Simulation summary

When TbGeSe3 (R-3) is calculated with r2SCAN+D4, the shear modulus is 16 GPa and the Young's modulus is 39 GPa.
When SrMgCdP2 (Cm) is calculated with GGA-PBEsol, the shear modulus is 41 GPa and the Young's modulus is 99 GPa.
We ran r²SCAN on La2Ni2Se (P6_3/mmc) and found that its shear modulus is 21 GPa and its Young's modulus is 58 GPa.
When BiMgSbO6 (P-42_1m) is calculated with r2SCAN+rVV10, the shear modulus is 87 GPa and the Young's modulus is 224 GPa.
When Hf2ZrTa4N8 (P2/m) is calculated with GGA-PBEsol, the shear modulus is 173 GPa and the Young's modulus is 429 GPa.
We ran r2SCAN+rVV10 on B14As3P11 (P-4m2) and found that its shear modulus is 165 GPa and its Young's modulus is 372 GPa.
We ran LDA on Ni3SnGe2 (P6/mmm) and found that its shear modulus is 66 GPa and its Young's modulus is 174 GPa.
When 2H-silicon carbide (P6_3mc) is calculated with r²SCAN, the shear modulus is 201 GPa and the Young's modulus is 466 GPa. When SiC (phase not stated) is measured, the shear modulus is 190 GPa (typical value). When SiC (α (mainly 6H), P63mc) is measured, the Young's modulus is 410 GPa (ceramic, 99.3% dense, sintered with 3700 ppm B, minor graphite).
When InCl (indium(I) chloride) (P4/nmm) is calculated with r2SCAN+rVV10, the shear modulus is 5 GPa and the Young's modulus is 15 GPa.
We ran r²SCAN on GdTi4C2O4 (Cmc21) and found that its shear modulus is 141 GPa and its Young's modulus is 345 GPa.
We ran r²SCAN on Co2HfAl (Fm-3m) and found that its shear modulus is 109 GPa and its Young's modulus is 267 GPa.
We ran r²SCAN on CoAlO3 (R32) and found that its shear modulus is 167 GPa and its Young's modulus is 414 GPa.
When CsRh4ZnAs3 (P4/mmm) is calculated with r2SCAN+rVV10, the shear modulus is 46 GPa and the Young's modulus is 114 GPa.
When ordered HfTe0.5S1.5 (R-3m) is calculated with r2SCAN+rVV10, the shear modulus is 30 GPa and the Young's modulus is 74 GPa.
When ScSF (P42/mmc) is calculated with r²SCAN, the shear modulus is 50 GPa and the Young's modulus is 128 GPa.
We ran r2SCAN+rVV10 on Ga2AlSe3 (P-31m) and found that its shear modulus is 18 GPa and its Young's modulus is 46 GPa.
We ran r2SCAN+rVV10 on AlVSi7O18 (P1) and found that its shear modulus is 37 GPa and its Young's modulus is 82 GPa.
We ran r²SCAN on ThTe2 (thorium ditelluride) (Pnma) and found that its shear modulus is 20 GPa and its Young's modulus is 52 GPa.
We ran r²SCAN on ordered Ge0.5Si0.5O2 (C2) and found that its shear modulus is 29 GPa and its Young's modulus is 66 GPa.
We ran r²SCAN on BiHf4Zr3O16 (P1) and found that its shear modulus is 100 GPa and its Young's modulus is 254 GPa.
When MoAlGe (Fdd2) is calculated with r²SCAN, the shear modulus is 108 GPa and the Young's modulus is 269 GPa.
We ran r2SCAN+rVV10 on ordered CsTe0.75Se0.25 (Cmmm) and found that its shear modulus is 10 GPa and its Young's modulus is 24 GPa.
When BaSc2Zr2C3 (P2_1/m) is calculated with r²SCAN, the shear modulus is 25 GPa and the Young's modulus is 63 GPa.
We ran r²SCAN on Mo26Sb (R-3m) and found that its shear modulus is 91 GPa and its Young's modulus is 243 GPa.